DFT results

Formula; Symmetry; Theory; Remark; Result
CsGa(SeO3)2; C2/m; r²SCAN; -; "high-frequency dielectric constant ε∞ 3.05; ε0 − ε∞ 6.16; real part of the refractive index 1.75; birefringence δ 0.119; sub-gap reflectivity R 0.074; αe 16.2 Å³ per formula unit"
Mn2VF6; P4_2/mnm; r2SCAN+U and HSE06; -; "high-frequency dielectric constant ε∞ 2.32; ε0 − ε∞ 3.74; real part of the refractive index 1.52; birefringence δ 0.022; sub-gap reflectivity R 0.043; αe 8.51 Å³ per formula unit"
NaCaVO4; Cmcm; r²SCAN; has imaginary modes; "high-frequency dielectric constant ε∞ 3.09; real part of the refractive index 1.76; birefringence δ 0.102; sub-gap reflectivity R 0.075; αe 9.50 Å³ per formula unit; largest ωLO among the polar modes 949 1/cm"
BaCuCrS3; Cmcm; HSE06; -; "high-frequency dielectric constant ε∞ 7.88; real part of the refractive index 2.81; birefringence δ 0.509; sub-gap reflectivity R 0.225; αe 20.0 Å³ per formula unit"
Ca12Bi4PN3; Im-3m; r2SCAN and r2SCAN+rVV10; -; "high-frequency dielectric constant ε∞ 10.4; ε0 − ε∞ 18.2; real part of the refractive index 3.23; birefringence δ 0.000; sub-gap reflectivity R 0.278; αe 90.1 Å³ per formula unit"
FeGeO3 clinopyroxene; -; HSE06; -; "high-frequency dielectric constant ε∞ 3.65; real part of the refractive index 1.91; birefringence δ 0.053; sub-gap reflectivity R 0.098; αe 6.42 Å³ per formula unit"
Y2CoTiO6; P2_1/c; r2SCAN+U and HSE06; -; "high-frequency dielectric constant ε∞ 4.63; ε0 − ε∞ 19.0; real part of the refractive index 2.15; birefringence δ 0.059; sub-gap reflectivity R 0.133; αe 14.9 Å³ per formula unit"
KNaZnO2; C2/c; r²SCAN; -; "high-frequency dielectric constant ε∞ 3.08; ε0 − ε∞ 10.2; real part of the refractive index 1.76; birefringence δ 0.114; sub-gap reflectivity R 0.075; αe 7.31 Å³ per formula unit"
Sr3ZnTa2O9; P-3m1; HSE06; -; "high-frequency dielectric constant ε∞ 3.99; real part of the refractive index 2.00; birefringence δ 0.015; sub-gap reflectivity R 0.111; αe 23.1 Å³ per formula unit"
SrWF5; C2/c; r2SCAN+U and HSE06; -; "high-frequency dielectric constant ε∞ 2.16; ε0 − ε∞ 2.75; real part of the refractive index 1.47; birefringence δ 0.020; sub-gap reflectivity R 0.036; αe 8.22 Å³ per formula unit"
marcasite RuP2; -; r²SCAN; -; "high-frequency dielectric constant ε∞ 17.4; ε0 − ε∞ 11.1; real part of the refractive index 4.17; birefringence δ 0.479; sub-gap reflectivity R 0.376; αe 8.83 Å³ per formula unit"
CH5B9Br5Cs; P4/nmm; r2SCAN and r2SCAN+rVV10; -; "high-frequency dielectric constant ε∞ 2.98; ε0 − ε∞ 0.99; real part of the refractive index 1.73; birefringence δ 0.009; sub-gap reflectivity R 0.071; αe 34.6 Å³ per formula unit"
SrCaZnP2; Cmc21; HSE06; -; "high-frequency dielectric constant ε∞ 7.90; real part of the refractive index 2.81; birefringence δ 0.058; sub-gap reflectivity R 0.226; αe 19.4 Å³ per formula unit"
tetragonal CsAgCl2; -; HSE06; -; "high-frequency dielectric constant ε∞ 2.96; real part of the refractive index 1.72; birefringence δ 0.020; sub-gap reflectivity R 0.070; αe 11.5 Å³ per formula unit"
half-Heusler LuNiBi; -; HSE06; -; "high-frequency dielectric constant ε∞ 18.7; real part of the refractive index 4.32; birefringence δ 0.000; sub-gap reflectivity R 0.390; αe 13.1 Å³ per formula unit"
Rb2CuVS4; Fddd; HSE06; -; "high-frequency dielectric constant ε∞ 4.29; real part of the refractive index 2.07; birefringence δ 0.413; sub-gap reflectivity R 0.122; αe 25.9 Å³ per formula unit"